Calculated properties

With DFT (r2SCAN), we obtain for F interstitial at the TiN(001)/Si(001) interface (incorporated dose: 0.67x10^14 at/cm2) (remark: the contact is strongly strained; an idealized interface; this method failed its lab check) an interface segregation energy E_seg with respect to bulk Si of -2.51 eV and an energy of segregation to the interface from within TiN of -5.58 eV.